Q: What does hybrid DFT (HSE06) give for C on As's site next to a vacancy of As in zinc-blende GaAs in F-43m (charge -1, spin 1/2, about C1 symmetry, nucleus: As with 4 Ga at 2.44 to 2.51 Å, 2.48 Å from the atom with the most spin) (remark: this charge is never the stable one)?
A: The quadrupole coupling eQVzz/h of ⁷⁵As is 37.8 MHz, the field-gradient asymmetry η is 0.13, the net spin on the atom (in its Voronoi cell) is 0.062 electrons, the net s spin on the atom (in its PAW sphere) is 0.006 electrons, the net p spin on the atom (in its PAW sphere) is 0.024 electrons and the net d spin on the atom (in its PAW sphere) is 0.002 electrons.